{"compound": "α-cristobalite SiO2(101) at a surface fluorine density of 4.9 nm⁻²", "system": "ligand transfer F* + Ga(CH3)3 → CH3* + GaF(CH3)2, which hands CH3 to a top Si atom (originally bonded to 3 O and 1 F), periodic surface cell, 1.63 nm² in area", "method": "ωB97M-V//r2SCAN+rVV10", "remark": "r2SCAN+rVV10 missed its lab check on barriers", "energy barrier from the adsorbed state [eV]": 1.06, "saddle-point energy relative to the separated reactants [eV]": 0.63, "reverse barrier from the adsorbed products [eV]": 1.00, "overall activation barrier including product desorption (maximum energy increase from any state to a subsequent one) [eV]": 1.06}
{"compound": "bixbyite In2O3", "space_group": "Ia-3", "system": "In-site Cu, charge +1, spin 3/2, on the In site with 6 O at a mean 2.18 Å, about C1 symmetry, nucleus: Cu with 6 O at 1.99 to 2.08 Å, part of the defect and with the most spin", "method": "r2SCAN on HSE06 geometries", "remark": "the ground state is unsure", "atomic spin population (Voronoi partitioning) [electrons]": 0.970}
{"compound": "thermal ALD cycle MoO2F2 / purge / (CH3)3CNH2 / purge for Mo on Mo(110)", "system": "doses: 10 Pa for 2 s then 100 Pa for 10 s, with 5 s purges", "method": "a mean-field microkinetic model on rev-vdW-DF2 (worse than guessing on published processes)", "remark": "this model missed its lab check; saturation is unsure, as dense layers rebuild the surface; no growth of Mo, with solid MoO2 favoured; that may be false, as this functional puts deposition too far uphill", "net Mo loading per cycle at T = 300 °C [atoms/nm²]": 0.00, "net Mo loading per cycle at T = 400 °C [atoms/nm²]": 0.00}
{"compound": "gas-phase reaction Sc(iPr)3 → ScH(iPr)2 + propene", "method": "CCSD(T)//PBE0-D3(BJ)", "remark": "not checked against measurements", "reaction enthalpy ΔHr at T = 298 K [kJ mol⁻¹]": 102.6}
{"compound": "halite-type AlN with yttrium replacing 4.17% of the host cations", "system": "unstressed, disorder represented by a single Al46Y2N48 quasirandom cell", "method": "LDA", "remark": "the same calculation in HSE06 missed its lab check", "calculated band gap Eg (counting any defect levels) [eV]": 3.89}
{"compound": "bare Co(0001)", "system": "surface Co atom (bonded to 9 Co, and to Mo of the adsorbate; 0.2 Å below the adsorbate-free surface's top heavy atom) beside the adsorbed product of the step MoOCl4 → MoOCl3* + Cl*, coverage 1.19 per nm²", "method": "RPBE ΔSCF on r2SCAN+rVV10 geometries", "remark": "its lab check passed, but had no case like this; the product may have lower forms; about the mean of a spin-split line", "Co 2p3/2 BE shift from the substrate signal [eV]": 0.14}
{"compound": "adsorbed In atom (In_ad) on free-standing monolayer 1T-SnS2", "method": "r2SCAN+rVV10", "remark": "such values missed their lab check", "(2+/+) level relative to the valence band maximum [eV]": -0.64, "(2+/+) level's depth below the conduction band minimum [eV]": 2.59, "vacuum-referenced (+2/+1) charge transition level [eV]": -7.75}
{"compound": "amorphous Si3N4 with 4.3×10¹⁴ cm⁻² NH2 and 4.3×10¹⁴ cm⁻² NH", "system": "tricarbonyl(trimethylenemethane)ruthenium adsorbed, 1.16 nm² surface unit cell, gas-phase pressure of 10 Pa", "method": "transition-state theory on ωB97M-V//r2SCAN+rVV10", "remark": "not checked against measurements; one patch of a glass that a learned potential made; the slab has a lower form", "log10 of the equilibrium site occupancy (fraction of sites) by the intact molecule at 250 °C, neglecting reactions": -7.0}